DFT results

## Mg6Ni (P-1), (122) surface, no spin
r2SCAN results
E_vac − EF: 3.87 eV

## aluminum titanium oxide (AlTi2O5) (Cmcm)
HSE06 results
computed E_gap: 0.37 eV